Simulation summary

initially bare Ge(100), with buckled dimers (p(2×2)), then modified (added F: 1.6 per nm²), recoil ejection of GeF from the surface, kick along the outward normal to the group GeF as a whole, which has 3 Ge-Ge bonds to the surface and whose Ge lies 1.68 Å below the highest atom, 1.28 nm² cell at 0 K; r²SCAN molecular dynamics (remark: this method missed its lab check on differences between elements' cohesive energies; the threshold for a recoil of one of its atoms alone could be quite different); minimum recoil energy for ejection 5.56 eV; ratio of the recoil energy threshold to the removal energy with atoms held fixed 1.22
clean Si₀.₅Ge₀.₅(100) p(2x2) slab with tilted dimers, recoil ejection of Ge from the surface, outward normal impulse on the germanium atom, bound to the surface via 3 silicon neighbors and recessed 0.05 Å from the highest atom, 1.22 nm² simulation cell at 0 K; r²SCAN molecular dynamics (remark: not checked against measurements; a weaker kick sends it skimming sideways, and might free it in the end); minimum recoil energy for ejection 8.02 eV; ratio of the recoil energy threshold to the removal energy with atoms held fixed 1.38
hydrogen-terminated silicon (100)-(2×1) with singly capped dimer atoms and 6.8 × 10¹⁴ cm⁻² of iodine in place of hydrogen, recoil ejection of I from the surface, momentum imparted along the outward normal to the topmost atom, I, held to the surface by 1 I-Si bond, 1.18 nm² surface cell at 0 K; r²SCAN molecular dynamics (remark: this method missed its lab check on differences between elements' cohesive energies); minimum recoil energy for ejection 3.57 eV; ratio of the recoil energy threshold to the removal energy with atoms held fixed 1.30
(110)-oriented molybdenum with 1.2 × 10¹⁴ hydrogen atoms/cm² added to its bare surface, recoil ejection of Mo from the surface, outward normal kick, Mo site with 10 Mo-Mo and 1 Mo-H bonds to the surface, 1.11 Å down from the uppermost atom, 0.84 nm² surface cell at 0 K; r²SCAN molecular dynamics (remark: this method missed its lab check on differences between elements' cohesive energies; it passes close to another atom); minimum recoil energy for ejection 7.65 eV; ratio of the recoil energy threshold to the removal energy with atoms held fixed 1.04